When the (110) surface plane of NaCl-type lanthanum monoselenide (6.4 Å thick film) is calculated with DFT-r2SCAN, the surface energy per unit area is 0.94 J m-2. When the (100) surface of PtPdSi2 in Pmn21 (10.6 Å film) is calculated with DFT-PBE (remark: doubtful: it includes the strain energy of another functional's geometry), the surface energy per unit area is 1.39 J m-2. We ran PET-MAD-S 1.6 (machine-learned potential) on the (010) surface of HfTiSi2 in Pmc21 (15.4 Å film) and found that its surface energy per unit area is 2.48 J m-2. We ran DFT-r2SCAN on the (100) surface plane of Al1 B4 Mg1 in Immm, No. 71 (7.6 Å thick film) and found that its surface energy per unit area is 2.73 J m-2. We ran DFT-PBEsol on the (111) surface plane of L12 Ni$_3$Fe (8.1 Å thick film) and found that its surface energy per unit area is 2.37 J m-2. We ran vdW-DF2 on the (110) surface plane of chalcopyrite In$_{0.5}$Ga$_{0.5}$P (8.0 Å thick film) (remark: doubtful: it includes the strain energy of another functional's geometry) and found that its surface energy per unit area is 0.65 J m-2. When the (110) surface plane of B2 MgPd (4.5 Å thick film) is calculated with MACE-MPA-0 (machine-learned potential), the surface energy per unit area is 1.01 J m-2. When the (100) surface of TaSiAs in P4/nmm (7.0 Å film) is calculated with PET-OMAD-S (machine-learned potential), the surface energy per unit area is 2.07 J m-2.